Calculated properties

DD-PBE0 on HSE06 geometries gives a Ni-on-B substitution in zinc-blende boron nitride (charge -1, spin 1, about Cs symmetry, nucleus: Ni with 4 N at 1.81 to 1.82 Å, part of the defect and with the most spin) (remark: transition-metal guests' couplings missed their lab check; much of the isotropic part may be the PAW potential's error; the orbital term is left out, and may be large) a Fermi contact term for ⁶¹Ni of 41.6 MHz.